Simulation summary

LAK on r2SCAN geometries run on Y-substituted GaN (P63mc, Ga-site dopant fraction 6.25%, dopant concentration 2.7×10²¹ cm⁻³), neutral dopants in a periodic supercell, undoped r2SCAN lattice parameters, without SOC (remark: not checked against measurements) finished: shift of the valence band edge on doping (aligned at the host's cores) = -0.088 eV, spectral weight kept by the valence band edge = 93 %, share of the valence band edge on Y = 1.6 %, shift of the conduction band edge on doping (aligned at the host's cores) = 0.062 eV, spectral weight kept by the conduction band edge = 93 %, share of the conduction band edge on Y = 2.6 %
r2SCAN on HSE06 geometries run on HfSiO4 (I41/amd), P on Si's site next to a vacancy of Si, charge 0, spin 1/2, about C1 symmetry finished: net spin on all the Hf atoms = 0.00 electrons, net spin on all the O atoms = 1.00 electrons, net spin on all the P atoms = 0.00 electrons, net spin on all the Si atoms = 0.00 electrons